Calculated properties

trigonal ZrNbMoN3 (P-3m1) by SevenNet-l3i5 (machine-learned potential) -> elastic constant C44 87.43 GPa, Poisson's ratio (Hill average) 0.345, longitudinal speed of sound in a polycrystal 7.196 km/s, transverse speed of sound in a polycrystal 3.501 km/s, elastic Debye temperature 526.8 K
trigonal TiVN (P3m1) by MACE-MPA-0 (machine-learned potential) -> elastic constant C44 51.26 GPa, Poisson's ratio (Hill average) 0.322, longitudinal speed of sound in a polycrystal 7.042 km/s, transverse speed of sound in a polycrystal 3.606 km/s, elastic Debye temperature 533.9 K
trigonal Zn4SSeTe2 (P3m1) by Stillinger-Weber (force field) -> elastic constant C44 27.25 GPa, Poisson's ratio (Hill average) 0.325, longitudinal speed of sound in a polycrystal 5.010 km/s, transverse speed of sound in a polycrystal 2.554 km/s, elastic Debye temperature 291.6 K
rhombohedral CdInAsS (R3m) by PET-OMAD-S (machine-learned potential) -> elastic constant C44 16.91 GPa, Poisson's ratio (Hill average) 0.336, longitudinal speed of sound in a polycrystal 3.984 km/s, transverse speed of sound in a polycrystal 1.981 km/s, elastic Debye temperature 221.7 K